a-SiO₂ with 4.1 OH/nm², reaction O-H* + (O)2AlCl* → (O)3Al* + HCl (later ligand exchange; following O-H* + AlCl3 → O-AlCl2* + HCl and then O-H* + O-AlCl2* → (O)2AlCl* + HCl; the grafted Al is bonded to two O and one OH of the surface), 1.45 nm² supercell by ωB97M-V//r²SCAN+rVV10 with a CCSD(T) cluster correction (remark: r2SCAN+rVV10 missed its lab check on barriers; one patch of a glass that a learned potential made) => activation barrier 1.06 eV, reverse barrier (from the adsorbed products) 0.03 eV, overall barrier (largest rise from any state to a later one, desorption included) 1.43 eV
β-Si₃N₄(0001) with F and NH coverages of 6.0 and 6.0 nm⁻², respectively, ligand transfer F* + Al(CH3)3 → CH3* + AlF(CH3)2, which hands CH3 to a top Si atom (originally bonded to 3 N and 1 F), 1.50 nm² supercell by ωB97M-V//r²SCAN+rVV10 with a CCSD(T) cluster correction (remark: r2SCAN+rVV10 missed its lab check on barriers; a higher saddle may lie on the way) => activation barrier (from the adsorbed state) 1.53 eV, transition-state energy (relative to the separated reactants) 0.79 eV, reverse barrier (from the adsorbed products) 1.75 eV, overall barrier (largest rise from any state to a later one, desorption included) 1.53 eV